First-principles data

At the HSE06 level, BiRhSn$_{11}$Ge$_3$O$_{32}$ [#42] shows a density of 7.07 g/cm³.
At the r2SCAN level, Mg$_2$PdO$_4$ [#8] shows a magnetic moment of 0.0 μB per atom.